We ran the Bethe-Salpeter equation for an X-ray absorption spectrum (on r²SCAN's bands) on ZnGaNOF₆ (P3, #143) and found that its BSE absorption cross-section at the first N K-edge peak is 17.11 Mb.
When Al₉O₁₂(NO₂)F₂ (P1̄, #2) (element: N) is calculated with the Bethe-Salpeter equation for an X-ray absorption spectrum (on r²SCAN's bands), the BSE absorption cross-section at the first N K-edge peak is 7.55 Mb.
When (NF₃)(CF₄) (R3m, #160) is calculated with the Bethe-Salpeter equation for an X-ray absorption spectrum (on r²SCAN's bands), the BSE absorption cross-section at the first N K-edge peak is 25.7 Mb.
We ran the Bethe-Salpeter equation for an X-ray absorption spectrum (on r²SCAN's bands) on (NO)(SO3F) (R3m) and found that its BSE absorption cross-section at the first N K-edge peak is 16.83 Mb.
We ran the Bethe-Salpeter equation for an X-ray absorption spectrum (on r²SCAN's bands) on (NO)(CO2)(BF4) (Cm) and found that its BSE absorption cross-section at the first N K-edge peak is 17.14 Mb.
When (H₃O)NO₃ (hydronium nitrate) (R3̄, #148) is calculated with the Bethe-Salpeter equation for an X-ray absorption spectrum (on r²SCAN's bands), the BSE absorption cross-section at the first N K-edge peak is 7.30 Mb.
When cubic trisilicon tetranitride is calculated with the Bethe-Salpeter equation for an X-ray absorption spectrum (on r²SCAN's bands), the BSE absorption cross-section at the first N K-edge peak is 1.42 Mb.
When NF3 (R3m) is calculated with the Bethe-Salpeter equation for an X-ray absorption spectrum (on r²SCAN's bands), the BSE absorption cross-section at the first N K-edge peak is 24.6 Mb.
We ran the Bethe-Salpeter equation for an X-ray absorption spectrum (on r²SCAN's bands) on Ag9Si2O8(NO3) (P1) and found that its BSE absorption cross-section at the first N K-edge peak is 6.78 Mb.
We ran the Bethe-Salpeter equation for an X-ray absorption spectrum (on r²SCAN's bands) on LiBe₅NOF₁₂ (P1, #1) and found that its BSE absorption cross-section at the first N K-edge peak is 16.73 Mb.